According to r²SCAN, Si_P (site 7 of 7) in rhombohedral In4Ga3P7 [#160] (1 in every 21 substituted) has a lattice parameter along the a axis of 4.032 Å, a c of 69.90 Å, a ⟨dNN⟩ (dopant site, 4-fold coordination) of 2.534 Å and an atomic volume change ΔΩ/Ω0 of 0.258 %. At the SG4 level, In5AlAs2P2Sb2 [Pm] shows a calculated energy gap of 0.00 eV. At the PBEsol+DMFT level, Fe_Si in Si (1 in every 32 substituted) shows a largest lasting magnetic moment of any d shell in the paramagnetic regime of 0.056 μ_B and a max. instantaneous d moment of 1.653 μ_B. According to rev-vdW-DF2, a (11-20) slab of rhombohedral AlBiS2 [#166] (10.5 Å thick film) has an electron affinity (EA) of 4.63 eV. According to SevenNet-0 (machine-learned potential), cubic TiTaNbIr [#216] has an average volume per atom of 16.5 Å³ per atom. According to r²SCAN, hexagonal Ta2IrGa3 [#194] has a lattice parameter along the a axis of 5.107 Å and a c of 8.057 Å. At the SevenNet-l3i5 (machine-learned potential) level, tetragonal Zr2Ni2GaSb [#122] shows an incompressibility of 124 GPa. At the r²SCAN level, a substitutional vanadium impurity at the Ge site (6-fold site) in orthorhombic CaGe2O5 (1 in every 8 substituted) shows a lattice parameter along the a axis of 7.339 Å, a b-axis length of 8.282 Å, a c of 5.752 Å, a ⟨dNN⟩ (dopant site, 6-fold coordination) of 1.930 Å and an atomic volume change ΔΩ/Ω0 of 0.706 %. At the PET-OMAD-S (machine-learned potential) level, tetragonal Ta8Ir [#139] shows an average volume per atom of 17.2 Å³ per atom. At the r²SCAN level, Pt_Ru in cubic YRuIn3 [#221] (1 in every 6 substituted) shows a lattice parameter along the a axis of 6.842 Å, a ⟨dNN⟩ (dopant site, 8-fold coordination) of 2.881 Å and an atomic volume change ΔΩ/Ω0 of 0.424 %. According to r2SCANh, Ge_As in tetragonal LaAsO4 [#88] (1 in every 4 substituted) has a calculated widest band gap in the vicinity of the Fermi level of 5.221 eV, a calculated energy gap between occupied and unoccupied states of 0.000 eV, a total magnetization of the cell of 1 μ_B and a highest spin magnetic moment among all atomic sites of 0.186 μ_B. According to r²SCAN, Sn substituting for Sb in InAlPSb [Pmc21] (1 in 8) (remark: doubtful: the k-mesh, or the interpolation on it, may be too coarse) has a ⟨dNN⟩ (dopant site, 4-fold coordination) of 2.703 Å. According to r²SCAN, a free-standing 2D crystal of WMoS3Se (remark: doubtful) has an IP of 5.65 eV. At the HSE06 level, a neutral Te vacancy (site 3 of 4) in Sn2Ge3SeTe4 [Cm] (30-atom cell) shows a calculated widest band gap in the vicinity of the Fermi level of 0.308 eV and a calculated energy gap between occupied and unoccupied states of 0.000 eV. According to optB88-vdW, neutral V_Pd in kotulskite (PdTe) [#194] (cell size N_atoms = 32) has a density of states N(E) averaged over approximately EF ± 0.4 eV of 0.536 states/eV per atom. According to SG4, Pb_Ti (site 3 of 3) in rhombohedral Hf2Zr2Ti3N7 [#160] (16.7% Pb doping) has a density of states N(E) averaged over approximately EF ± 0.4 eV of 0.314 states/eV per atom.